Calculated properties

| crystal | space group | system | theory | number of surviving B vacancies | number of surviving N vacancies | number of surviving interstitials, off-site atoms and antisites | number of same-species replacements | final displacement of the primary knock-on atom [Å] |
|---|---|---|---|---|---|---|---|---|
| BN | F-43m | recoiling B atom, bonded to 4 N, 184-atom cell at 0 K, kicked along [-1 1 0.2], 43° from pointing at a bonded neighbour, on a line that passes 0.3 Å from the B atom 2.5 Å ahead, one trajectory after a recoil of 117 eV | r²SCAN molecular dynamics | 0.00 | 2 | 4 | 2 | 2.5 |